With r2SCAN, we obtain for the Ba₂Ge₃ (010) surface in Cmcm a surface energy of 0.29 J/m2.
With HSE06, we obtain for ilmenite-type LiAsO₃ in R3̄ a magnetic moment of 0.00 μB/atom.